DFT results

Within HISS, a regular Si-Si bond near the interface of SiO2 on Si(001) under 1.5% biaxial compression (1.5 Å on the Si side of interface 1, site with 1 O and 3 Si bonded neighbours) (remark: one site in one model; one charge is only metastable; a lower state of another sort isn't counted; the same calculation in HSE06 missed its lab check) is found to have an energy of the +2/0 charge transition level above the valence-band maximum of silicon of -0.50 eV.
a Si vacancy near the interface of Si3N4 on Si(001) (3.8 Å into the Si from interface 2, at a site bonded to 4 Si) was studied in HISS (remark: one site in one model; one charge is only metastable; includes a wider rearrangement of the stack; the same calculation in HSE06 missed its lab check), where its energy of the -1/-2 charge transition level above the valence-band maximum of silicon equals 1.62 eV.
Within TASK, a silicon monovacancy near the interface of HfO₂ with the (001) face of silicon (interface 1: upper (001) face of Si next to HfO₂, distance into Si: 4.6 Å, site coordination: 4 Si) (remark: one site in one model; the defect moves or rebonds away from this site; not converged with the cell's size; the same calculation in HSE06 missed its lab check) is found to have an energy of the 0/-1 charge transition level above the valence-band maximum of silicon of 0.77 eV.
an O vacancy near the interface of HfO2/SiO2 on Si(001) (0.9 Å into the amorphous SiO2 from interface 4, the lower (001) face of Si against SiO2, at a site bonded to 2 Si) was studied in TASK (remark: one site in one model; one charge is only metastable; the same calculation in HSE06 missed its lab check), where its energy of the +1/0 charge transition level above the valence-band maximum of silicon equals -1.39 eV.